compound, symmetry, case, experimental value, method, result
Cu2GeSTe2, Imm2, +1.5% shear strain between [100] and [010], -, r²SCAN, ⟨dNN⟩ 2.386 Å; shortest center-to-vertex distance in the Te coordination polyhedron 2.548 Å; distance from tellurium to the furthest atom in its first coordination sphere 2.618 Å
La2IrIn8, P4/mmm, -, -, GGA-PBEsol, calculated band-gap energy 0.00 eV
wurtzite MgSe, P63mc, -0.75% uniaxial strain along [11-20], "unstrained MgSe (zinc blende, F-43m): band gap = 4.05 eV (300 K)", HSE, calculated band-gap energy 3.67 eV
CsLuZnF₆, P312, -, -, PBEsol+U, calculated minimum direct energy gap 5.458 eV